Computed values

Calculations on a neutral O interstitial in rock-salt HfN (Fm-3m) (32-atom cell) with r2SCAN yield a near-Fermi-level density of states (DOS, window half-width ≈ 0.4 eV) of 0.290 states/eV per atom.
Calculations on a neutral Ti vacancy in TiMoSe2Te2 (P3m1) (24-atom cell) with r²SCAN+rVV10 yield a near-Fermi-level density of states (DOS, window half-width ≈ 0.4 eV) of 0.277 states/eV per atom.